Simulation summary

With mBEEF, we obtain for the (1 1 0) surface of PbS2 (lead(IV) sulfide) (space group Pa-3) (9.7 Å slab) an ionization energy of 4.94 eV. With DFT (r2SCAN), we obtain for I substituting for Te in AgHg2InTe4 (space group I-42m) (1 in 16) an a of 6.618 Å, a length of lattice vector c of 12.97 Å, a ⟨d⟩ from the doped site to its 4 NNs of 3.149 Å and a change in average atomic volume of 1.812 %. Calculations on PdPt2NiGe2 (space group P3m1) with hybrid DFT (HSE06) yield a calculated electronic band gap of 0.00 eV. Calculations on an As dopant on a N site (site 1 of 3) in Hf2Zr4CN5 (space group Pmmm) (1 out of 20) with hybrid DFT (HSE06) yield a ΔE_sub of 4.58 eV. Calculations on the (0 0 1) surface of PtPS (space group P213) (5.8 Å slab) with DFT (PBEsol) yield a surface energy of 0.28 J m⁻². With DFT (PBEsol), we obtain for a neutral Sn vacancy (5-fold site) in Ba2Mg4Sn3Bi (space group P-4m2) (30-atom cell, from the pure elements) an E_f of 2.35 eV. With DFT (LDA), we obtain for a (010)-oriented slab of Mg2CuNiGe2 (~12 Å thick ({001} of the parent tetragonal lattice), outermost Mg replaced by In) a WF of 4.49 eV. Calculations on InGeTe (space group R-3m) with rVV10 yield a Hill shear modulus of 15.95 GPa, a Hill Young's modulus EH of 40.39 GPa, an elastic modulus C11 of 61.15 GPa, an elastic modulus C12 of 19.42 GPa, an elastic modulus C13 of 13.53 GPa and an elastic modulus C33 of 47.25 GPa.